First-principles data

Task: estimate the RPBE//rev-vdW-DF2 result for the decomposition of surface-bound MoO2Br2 to surface-bound MoO2Br and Br on Mo(110) with 5.3 coadsorbed H atoms per nm² (slab cell with a surface area of 1.12 nm²).
Answer: transition-state energy referenced to the vapour-phase reactant -2.74 eV and ΔΔE_TS (covered − clean, each vs. gas phase) 0.33 eV

Q: What does RPBE//rev-vdW-DF2 give for the dissociation of adsorbed SiH(CH3)3 into adsorbed Si(CH3)3 and H on Ru(0001) (remark: it probably has a faster way to split; the saddle is mainly another motion than the bond's breaking)?
A: The transition-state energy referenced to the vapour-phase reactant is 0.35 eV.

Q: What does r²SCAN+rVV10//rev-vdW-DF2 give for the surface reaction *HCl → *Cl + *H on the Rh(111) surface already carrying 4.0 chlorine atoms per nm² (slab cell with a surface area of 1.01 nm²) (remark: the same calculation in rev-vdW-DF2 missed its lab check on clean surfaces' barriers; any barrier to entering the layer is left out; the saddle is mainly another motion than the bond's breaking; the slab's lower magnetic state isn't used)?
A: The transition-state energy referenced to the vapour-phase reactant is -0.42 eV.

Q: What does r²SCAN+rVV10//rev-vdW-DF2 give for the reaction Ir(MeCp)(chd)* → Ir(cyclo[CH2CHCHCHCHCH])(MeCp)* + H* on Ir(111) precovered with 5.0 O per nm² (1.61 nm² cell, chd: 1,3-cyclohexadiene) (remark: the same calculation in rev-vdW-DF2 missed its lab check on clean surfaces' barriers; any barrier to entering the layer is left out)?
A: The transition-state energy referenced to the vapour-phase reactant is -1.26 eV.

Task: estimate the RPBE//rev-vdW-DF2 result for MoOI4(ads) → MoOI3(ads) + I(ads) on Si-terminated tetragonal MoSi2(112).
Answer: transition-state energy referenced to the vapour-phase reactant -2.16 eV